{"compound": "Mo_Ru substitutional defect at the coincidence interface between RuAl(110) and O-terminated SiO₂(0001) (α-quartz)", "system": "solute on an Ru site, 2.5 Å from the interface, 1.26 nm²/solute, 10:6 matched surface cells, rotated 0°, SiO₂ strained by 1.1%/-1%", "method": "r2SCAN", "remark": "not checked against measurements; an idealized interface, with no sites tried inside the SiO2; the partner has distorted; may not be fully relaxed; the host has moments that may be an artifact; the interface was relaxed in a higher electronic state", "E_seg relative to a substitutional site in bulk RuAl (negative if bound) [eV]": -2.23}